Mg2O8Sb2Sr (space group P-3) / DFT-HSE06 / lattice parameter a 5.683 Å / c 8.067 Å / density 3.737 g/cm3 / mean nearest-neighbour distance 1.923 Å / average distance d_avg from Mg to the 4 nearest atoms 1.945 Å
AuPt6Rh (space group P4/mmm), mercury replacing gold, 1 in 4 / DFT-r2SCAN / lattice parameter a 3.965 Å / c 7.876 Å / average bond length at the dopant site (12 nearest neighbors) 2.839 Å / relative change in mean atomic volume 0.498 %
PtSSe (space group P3m1) / r2SCAN+rVV10 / lattice parameter a 3.639 Å / c 20.96 Å
In6GaSn2 (space group C2/m) / DFT-PBEsol / lattice parameter a 12.85 Å / cell parameter along the b axis 3.459 Å / c 10.46 Å / density 7.365 g/cm3 / mean nearest-neighbour distance 3.131 Å / conventional unit cell angle β 104.9 °
NaO (space group Immm) / DFT-HSE06 / lattice parameter a 3.577 Å / cell parameter along the b axis 4.846 Å / c 6.037 Å / density 2.474 g/cm3 / mean nearest-neighbour distance 1.919 Å / shortest interatomic contact 1.494 Å [expt.: NaO (hexagonal, P-62m): density 2.6 g/cm³]
IrNi2PdSi2 (space group P4mm), germanium replacing silicon (next to 1 Ir, 4 Ni and 4 Pd), 1 in 8 / DFT-r2SCAN / lattice parameter a 3.505 Å / c 6.077 Å / average bond length at the dopant site (9 nearest neighbors) 2.479 Å / relative change in mean atomic volume 0.895 %
Ta3V2C5 (space group C2/m), B substituting for C (next to 3 Ta and 3 V), 1 in 15 / DFT-r2SCAN / lattice parameter a 10.25 Å / cell parameter along the b axis 3.087 Å / c 7.570 Å / average bond length at the dopant site (6 nearest neighbors) 2.191 Å / relative change in mean atomic volume 0.361 %
Co3Si, slab cut parallel to the (100) plane, about 8 Å thick / DFT-PBEsol / lattice parameter a 4.220 Å / cell parameter along the b axis 4.929 Å / mean nearest-neighbour distance 2.408 Å / thickness excluding van der Waals radii 6.023 Å
B2Pd13 (space group P-1), gallium replacing boron, 1 in 4 / DFT-r2SCAN / lattice parameter a 4.959 Å / cell parameter along the b axis 6.432 Å / c 7.576 Å / average bond length at the dopant site (6 nearest neighbors) 2.401 Å / relative change in mean atomic volume 2.832 %
La2CoAl8 (space group Cmmm) / DFT-PBEsol / lattice parameter a 6.078 Å / cell parameter along the b axis 6.091 Å / c 11.46 Å
Cd3Zn2S3Te2 (space group I-4m2) / DFT-HSE06 / lattice parameter a 4.227 Å / c 29.96 Å / density 5.084 g/cm3 / mean nearest-neighbour distance 2.537 Å / shortest interatomic contact 2.438 Å
CaAuZn3, (100) film, about 8 Å thick / DFT-PBEsol / lattice parameter a 4.089 Å / cell parameter along the b axis 11.27 Å / mean nearest-neighbour distance 2.617 Å / thickness excluding van der Waals radii 6.208 Å
GeSb2Te4 (space group R3m), lutetium replacing antimony (site 1 of 2), 1 in 8 / r2SCAN+rVV10 / lattice parameter a 4.221 Å / c 43.08 Å / average bond length at the dopant site (6 nearest neighbors) 3.014 Å / relative change in mean atomic volume 0.386 %
CaCu2O3 (space group Pmmn), Ga substituting for Cu, 1 in 16 / DFT-r2SCAN / lattice parameter a 4.162 Å / cell parameter along the b axis 9.881 Å / c 3.545 Å / average bond length at the dopant site (4 nearest neighbors) 1.938 Å / relative change in mean atomic volume -0.489 %
BeMgSe2 (space group P3m1) / DFT-r2SCAN / lattice parameter a 3.904 Å / c 6.543 Å / density 3.677 g/cm3 / mean nearest-neighbour distance 2.321 Å / shortest interatomic contact 2.218 Å
MoS2Se6W3 (space group P3m1), bromine replacing sulfur (next to 3 Mo), 16.7% Br / r2SCAN+D3(BJ) / lattice parameter a 3.272 Å / c 25.89 Å / average bond length at the dopant site (3 nearest neighbors) 2.652 Å / relative change in mean atomic volume 0.843 %